Simulation summary

Q: What does DFT-r2SCAN give for FeNi4Ru [#2]?
A: The electrons per atom (filled shells, Fe 3d) is 6.6, the band centre from the Fermi level (filled shells, Fe 3d) is -3.50 eV, the electrons per atom (filled shells, Ni 3d) is 8.8, the band centre from the Fermi level (filled shells, Ni 3d) is -2.30 eV, the electrons per atom (filled shells, Ru 4d) is 7.4 and the band centre from the Fermi level (filled shells, Ru 4d) is -3.13 eV.

Q: What does r²SCAN+rVV10 give for ordered K1.5Li1.5As [#166]?
A: The electrons per atom (filled shells, K 3p) is 6.0, the band centre from the valence band top (filled shells, K 3p) is -14.14 eV, the electrons per atom (filled shells, As 4s) is 1.7, the band centre from the valence band top (filled shells, As 4s) is -8.62 eV, the electrons per atom (filled shells, As 4p) is 4.8 and the band centre from the valence band top (filled shells, As 4p) is -0.44 eV.

Task: estimate the DFT-r2SCAN result for Mg2PtGa2 [C2/m].
Answer: electrons per atom (filled shells, Pt 5d) 9.2, band centre from the Fermi level (filled shells, Pt 5d) -3.82 eV, electrons per atom (filled shells, Ga 4s) 1.4, band centre from the Fermi level (filled shells, Ga 4s) -6.49 eV, electrons per atom (filled shells, Ga 4p) 2.7 and band centre from the Fermi level (filled shells, Ga 4p) -3.12 eV

Q: What does DFT-r2SCAN give for Zr2Ni2GaBi [#122]?
A: The electrons per atom (filled shells, Zr 4d) is 3.1, the band centre from the valence band top (filled shells, Zr 4d) is -1.92 eV, the electrons per atom (filled shells, Ni 3d) is 8.8, the band centre from the valence band top (filled shells, Ni 3d) is -1.96 eV, the electrons per atom (filled shells, Ga 4s) is 1.2 and the band centre from the valence band top (filled shells, Ga 4s) is -6.26 eV.

Task: estimate the r²SCAN+rVV10 result for Ag2HgI3Br [#8].
Answer: electrons per atom (filled shells, Br 4p) 5.6 and band centre from the valence band top (filled shells, Br 4p) -2.46 eV

Q: What does r²SCAN+rVV10 give for K2NaYBr6 [#14]?
A: The electrons per atom (filled shells, K 3p) is 6.0, the band centre from the valence band top (filled shells, K 3p) is -11.55 eV, the electrons per atom (filled shells, Y 4d) is 1.7, the electrons per atom (filled shells, Br 4p) is 5.6 and the band centre from the valence band top (filled shells, Br 4p) is -0.92 eV.

Q: What does r²SCAN+U give for YUSi2O8 [#119]?
A: The electrons per atom (filled shells, Si 3p) is 0.8, the band centre from the valence band top (filled shells, Si 3p) is -4.62 eV, the electrons per atom (filled shells, O 2p) is 4.9 and the band centre from the valence band top (filled shells, O 2p) is -3.00 eV.

Task: estimate the DFT-r2SCAN result for La6Pt3C [#14].
Answer: electrons per atom (filled shells, La 5d) 2.0, band centre from the Fermi level (filled shells, La 5d) -2.15 eV, electrons per atom (filled shells, La 4f) 0.2, band centre from the Fermi level (filled shells, La 4f) -2.12 eV, electrons per atom (filled shells, Pt 5d) 8.9 and band centre from the Fermi level (filled shells, Pt 5d) -3.52 eV